DFT results

reaction Ru(CH3)Cp(CO)2(g) + 1/3 CH3OH(g) + 37/6 O2(g) → Ru(s) + 19/3 CO2(g) + 2 CO(g) + 14/3 H2(g) by rev-vdW-DF2 (remark: this method missed its lab check, putting depositions too far uphill) => electronic reaction energy -22.78 eV, reaction free energy with each gas at 1 bar (200 °C) -26.58 eV, reaction free energy with each gas at 1 bar (300 °C) -27.22 eV, reaction free energy with each gas at 1 bar (400 °C) -27.87 eV
overall reaction MoF6(g) + 3 CH3CH(CH3)OH(g) → Mo(s) + 3 CH3C(CH3)O(g) + 6 HF(g) by RPBE//rev-vdW-DF2 (remark: this method missed its lab check, putting depositions too far uphill) => electronic reaction energy 2.90 eV, reaction free energy with each gas at 1 bar (200 °C) -1.13 eV, reaction free energy with each gas at 1 bar (300 °C) -1.89 eV, reaction free energy with each gas at 1 bar (400 °C) -2.65 eV